DFT results

Compound & Space group & System & Method & Remark & Result & lab value \\
\hline
monoclinic Ag5Al3 & Cm & - & vdW-DF & - & near-Fermi-level density of states (DOS, window half-width ≈ 0.4 eV) 0.238 states/eV per atom & - \\
monoclinic As3Ga6PSb2 & C2 & Cd on the Ga site (next to 2 As, 1 P and 1 Sb), site fraction 1/24 & DFT (PBEsol) & - & theoretical HOMO-LUMO gap 0.000 eV & - \\
trigonal MoNb2Se2Te4 & P3m1 & S on the Se site (site 1 of 2), site fraction 1/8 & r²SCAN+rVV10 & doubtful: the cells may differ in a second way, such as a distortion that only some of them made, so their differences needn't come from the stated change & substitutional energy -0.21 eV & - \\
monoclinic AuLiS2 & C2/m & - & DFT (PBEsol) & - & volume per atom 19.0 Å³/atom & - \\
GeSb2Te4 & R3m & Pd substituting for Ge, 1 in 7 & r²SCAN+rVV10 & doubtful: the moment doesn't fit the electron count, so bands are partly filled on this k-mesh & total spin moment per cell 1.749 μB; maximum spin magnetic moment on a single atom 0.410 μB & - \\
monoclinic Mo2ReSe6 & Cm & sheet, layer count 2 & MS-B86bl & - & near-Fermi-level density of states (DOS, window half-width ≈ 0.2 eV) 0.459 states/eV per atom & - \\
orthorhombic CoH3Sc & Cmcm & (100) slab, film thickness 3.4 Å & DFT (PBEsol) & - & electron affinity 2.67 eV & - \\
tetragonal CdPb2SSe2 & I4mm & (110) slab, film thickness 11.9 Å & DFT (PBEsol) & - & electron affinity 4.13 eV & - \\
monoclinic AgBrH3N & P2_1/m & (010) slab, film thickness 5.9 Å & HSE06 hybrid DFT & - & theoretical minimum direct band gap 3.786 eV & - \\
Zr2TaRh & P4/mmm & (110) surface, 7.0 Å film & DFT (PBEsol) & - & near-Fermi-level density of states (DOS, window half-width ≈ 0.2 eV) 1.546 states/eV per atom & - \\
hexagonal HfN6Nb3Ta2 & P-6m2 & neutral C interstitial, 48 atoms/cell & HSEsol & - & near-Fermi-level density of states (DOS, window half-width ≈ 0.4 eV) 0.164 states/eV per atom & - \\
alpha-zirconium monosilicide & Pnma & - & HSE03 & - & theoretical band gap 0.00 eV & band gap 0 eV (B27, metallic, no gap) \\